Computed values

Calculations on the etch step Cl(g) → Cl (on the site's own Si), with the surface's Ge-Si parted (the first reaction of Cl• near the Si-Si back bond of (*Ge)(*Si)SiCl2; once the site has reacted with 1 Cl2) on Si0.5Ge0.5(100)-(2×1) with its dimer atoms each bearing one Cl (simulation cell with a 1.22 nm² cross-section parallel to the surface) with r2SCAN+rVV10 (remark: includes the strain of a crowded layer; one random arrangement of the alloy) yield a bond length of the newly formed Si–Cl bond in the product state of 2.05 Å.

Calculations on the etch step (*O)3Si(OCH3) + HCl(g) → (*O)3SiCl + CH3OH(g) (HCl replacing OCH3) on low-cristobalite SiO2(101) with 4.9 OCH3 per square nanometre (computational cell spanning 1.63 nm² in the surface plane) with r2SCAN+rVV10 yield a d(Si–Cl) of the new bond in the product of 2.03 Å.